HSE06 run on monoclinic Ga2O3, O vacancy, charge +1, spin 1/2, on the O site with 3 Ga at a mean 1.91 Å, about Cs symmetry, nucleus: Ga with 3 O at 1.84 to 1.87 Å, with the most spin (remark: this charge is never the stable one; the isotropic part lacks core polarization) finished: ⁶⁹Ga principal hyperfine coupling constant (smallest in magnitude) = 2046 MHz, gallium-69 hyperfine parameter along the principal axis of second-strongest coupling = 2046 MHz, ⁶⁹Ga principal hyperfine coupling constant (largest in magnitude) = 2268 MHz
HSE06 run on alpha-quartz SiO2 in P3_221, no. 154, pair made of a C-on-Si substitution and a Ga-on-Si substitution, charge 0, spin 1/2, about C1 symmetry, nucleus: Ga with 4 O at 1.77 to 1.95 Å, part of the defect, 3.55 Å from the atom with the most spin (remark: the isotropic part lacks core polarization) finished: ⁶⁹Ga principal hyperfine coupling constant (smallest in magnitude) = -0.28 MHz, gallium-69 hyperfine parameter along the principal axis of second-strongest coupling = -0.30 MHz, ⁶⁹Ga principal hyperfine coupling constant (largest in magnitude) = 0.88 MHz
HSE06 run on InGaZnO4 in P2/m, no. 10, pair made of a Si-on-Ga substitution and the F interstitial, Ga and Zn ordered in rows, charge +1, spin 1/2, about C1 symmetry, nucleus: Ga with 4 O at 1.82 to 1.86 Å, 1.82 Å from the atom with the most spin (remark: a lower, rearranged state exists; the isotropic part lacks core polarization) finished: ⁶⁹Ga principal hyperfine coupling constant (smallest in magnitude) = -77.5 MHz, gallium-69 hyperfine parameter along the principal axis of second-strongest coupling = -79.0 MHz, ⁶⁹Ga principal hyperfine coupling constant (largest in magnitude) = -80.5 MHz
HSE06 run on hexagonal GaN, Ge-on-N substitution, charge +1, spin 1, about C3v symmetry, nucleus: Ga with 4 N at 1.94 to 1.97 Å, 3.69 Å from the atom with the most spin, mean of 6 alike (remark: the isotropic part lacks core polarization) finished: ⁶⁹Ga principal hyperfine coupling constant (smallest in magnitude) = -3.71 MHz, gallium-69 hyperfine parameter along the principal axis of second-strongest coupling = -4.24 MHz, ⁶⁹Ga principal hyperfine coupling constant (largest in magnitude) = -4.66 MHz
HSE06 run on diamond cubic Si, pair made of substitutional Ga and the Fe interstitial, charge 0, spin 3/2, about C3v symmetry, nucleus: Ga with 4 Si at 2.33 to 2.44 Å and 1 Fe at 2.49 Å, part of the defect, 2.49 Å from the atom with the most spin (remark: the isotropic part lacks core polarization) finished: ⁶⁹Ga principal hyperfine coupling constant (smallest in magnitude) = -13.1 MHz, gallium-69 hyperfine parameter along the principal axis of second-strongest coupling = -13.1 MHz, ⁶⁹Ga principal hyperfine coupling constant (largest in magnitude) = -23.3 MHz
HSE06 run on zinc-blende GaAs, Ga vacancy, charge -2, spin 1/2, about C3v symmetry, nucleus: Ga with 4 As at 2.45 to 2.48 Å, 2.45 Å from the atom with the most spin, mean of 3 alike (remark: sensitive to the k-mesh; the isotropic part lacks core polarization) finished: ⁶⁹Ga principal hyperfine coupling constant (smallest in magnitude) = -30.0 MHz, gallium-69 hyperfine parameter along the principal axis of second-strongest coupling = -42.1 MHz, ⁶⁹Ga principal hyperfine coupling constant (largest in magnitude) = -45.8 MHz
HSE06 run on zinc-blende GaP in F-43m, no. 216, P vacancy, charge +2, spin 1/2, about C3v symmetry, nucleus: Ga with 3 P at 2.31 Å, 4.32 Å from the atom with the most spin (remark: this charge is never the stable one; the isotropic part lacks core polarization) finished: ⁶⁹Ga principal hyperfine coupling constant (smallest in magnitude) = 11.6 MHz, gallium-69 hyperfine parameter along the principal axis of second-strongest coupling = 11.6 MHz, ⁶⁹Ga principal hyperfine coupling constant (largest in magnitude) = 82.0 MHz
HSE06 run on cassiterite (SnO2), Ga-on-Sn substitution, charge 0, spin 1/2, about C2v symmetry, nucleus: Ga with 6 O at 1.90 to 2.20 Å, part of the defect, 2.2 Å from the atom with the most spin (remark: the isotropic part lacks core polarization) finished: ⁶⁹Ga principal hyperfine coupling constant (smallest in magnitude) = -26.0 MHz, gallium-69 hyperfine parameter along the principal axis of second-strongest coupling = -26.4 MHz, ⁶⁹Ga principal hyperfine coupling constant (largest in magnitude) = -26.5 MHz